Computed values

orthorhombic WZrGe [Pnma, no. 62]
functional: HSEsol+SOC
calculated band gap: 0.00 eV

Mn2Ga2Si [P-3m1], (10-10) surface, 10.4 Å film
functional: HSE06 hybrid DFT
calculated band gap: 0.00 eV

tetragonal CuNiLaSi₂ [P4/nmm, no. 129]
functional: HSE06 hybrid DFT
calculated band gap: 0.00 eV

monoclinic GaBiO₃ (001) [P2₁/c, no. 14], t_film = 15.1 Å
functional: mBEEF
calculated band gap: 3.44 eV

orthorhombic Al₆RhIr₅ (010) [Cmmm, no. 65], t_film = 19.0 Å
functional: HISS
calculated band gap: 0.00 eV

monoclinic CrNbS₅ [P2₁/m, no. 11], 2D sheet, 1L
functional: HISS
calculated band gap: 0.00 eV

monoclinic AlTi₈Sb₂ (110) [C2/m, no. 12], t_film = 11.8 Å
functional: r2SCAN meta-GGA
calculated band gap: 0.00 eV

tetragonal ZnTl₂F₄ [I4/mmm, no. 139]
functional: r²SCAN+SOC
calculated band gap: 3.78 eV

cubic BiAuCa₂ [Fm3̄m, no. 225]
functional: r2SCAN meta-GGA
calculated band gap: 0.23 eV

SrRh5P2 [Immm]
functional: HSE06 hybrid DFT
calculated band gap: 0.00 eV

rhombohedral InTeS₂ (112̄0) [R3̄m, no. 166], t_film = 7.5 Å
functional: TASK
calculated band gap: 0.00 eV

Cr₂CoTe₄, (001)-oriented slab, ~12 Å thick, indexed on the ordered crystal's axes
functional: MVS
calculated band gap: 0.00 eV